compound & space group & case & functional & remark & result \\
\hline
La4SiAs2Se & P2/m & P substituting for Si, 1 in 4 & HSE06 & doubtful: the average over energy may be far from the value at the Fermi level itself, and can even change the other way & density of states within about 0.4 eV of the Fermi energy 0.159 states/eV per atom \\
paramontroseite VO2 & Pnma & Mn substituting for V, 25% Mn & r2SCAN & - & density of states within about 0.4 eV of the Fermi energy 0.306 states/eV per atom; spin polarization around the Fermi energy 98.12 %; total spin moment m$_{s}$ of the cell 6 μ_B; largest single-site spin moment (m$_{max}$) 2.777 μ_B \\
Te$_{4}$TiZr & P2/m & In replacing Zr (In$_{Zr}$), substituted fraction x = 1/4 & optB86b-vdW & - & density of states within about 0.4 eV of the Fermi energy 0.476 states/eV per atom \\
Al$_{2}$In$_{2}$N$_{3}$Sb & Pm & - & LDA & - & density of states within about 0.4 eV of the Fermi energy 0.148 states/eV per atom \\